- gaseous Ta(NtBu)Cl, name: (tert-butylimido)chlorotantalum: binary-encounter-Bethe (BEB) theory on G0W0 levels//ωB97X-D3(BJ) (remark: not checked against measurements; spin-contaminated) peak value of the total electron ionisation cross-section Q_ion 23.2 Å², peak position of the electron-impact ionization cross section 68 eV
- gaseous SiH2Et2, name: diethylsilane: binary-encounter-Bethe (BEB) theory on Hartree-Fock orbitals with an ωB97M-V threshold (remark: this method missed its lab check) peak value of the total electron ionisation cross-section Q_ion 14.9 Å²